First-principles data

We ran HSE on CaMgZnAl in F-43m, #216 (under an applied pressure of 6 GPa) (remark: without LO-TO splitting) and found that its highest zone-center phonon is 294 cm-1.
When iron digermanide in I4/mcm, #140 (uniaxial [001] strain of -2.4%, laterally clamped) is calculated with r²SCAN, the lowest optical phonon at the zone centre (negative if imaginary) is 141.3 cm⁻¹.
We ran LDA on CoZn₂Al₆ in P-62m, #189 and found that its density of states within about 0.2 eV of the Fermi level is 0.384 states/eV per atom.
When Ir₂SbAsTe₂ in Pm, #6 is calculated with HISS, the energy of mixing from IrAsTe and IrSbTe in the Pmn21 structure is 27.21 meV/atom.
We ran optB88-vdW on CaLaRuNi in Amm2, #38 and found that its theoretical band gap is 0.0 eV.
We ran r²SCAN on scheelite zirconium germanate ((100)-plane biaxial strain: +1.6%) and found that its lowest optical phonon at the zone centre (negative if imaginary) is 165.4 cm⁻¹.
When half-Heusler ZrPtSn is calculated with GGA-PBEsol (remark: without LO-TO splitting), the highest zone-center phonon is 193 cm-1.
We ran HSE on BaSbAs in Amm2, #38 and found that its volume is 33 Å³/atom.